Simulation summary

1. bare RuAl(110), surface Ru atom (bonded to 6 Al and 4 Ru, and to C of the adsorbate; 0.1 Å above the adsorbate-free surface's top heavy atom; one of 2 alike) beside intact adsorbed CF2, coverage 1.00 per nm²: r²SCAN+rVV10 (remark: at best metastable, as a reacted form is lower) smallest bond length d(Ru–Al) 2.60 Å, maximum Ru–Al bond length 2.72 Å, Ru-Ru bond length (min) 2.92 Å, Ru-Ru bond length (max) 3.04 Å, distance from surface Ru to the bonded C atom of the adsorbate 2.03 Å